Computed values

We ran GGA-PBEsol on Ba6SiGeO2 (I-42m) and found that its volume is 30 Å³ per atom.
When FeCo5Al6 (#65) is calculated with r2SCAN+rVV10, the volume is 11 Å³ per atom.
We ran SevenNet-l3i5 (machine-learned potential) on Ru2Co2CuAl5 (P4/mmm) and found that its volume is 13 Å³ per atom.
When KRbCo4Se4 (Cmmm) is calculated with GGA-PBEsol, the volume is 19 Å³ per atom.
We ran GGA-PBEsol on CsCaMnCl6 (#5) and found that its volume is 32 Å³ per atom.
When H8N2IBr (P4mm) is calculated with PET-MAD-S 1.6+D3(BJ) (machine-learned potential), the volume is 12 Å³ per atom.
When HfMoAs (#189) is calculated with PET-OMat-S (machine-learned potential), the volume is 17 Å³ per atom.
When MgRu2Al3 (#123) is calculated with r²SCAN, the volume is 15 Å³ per atom.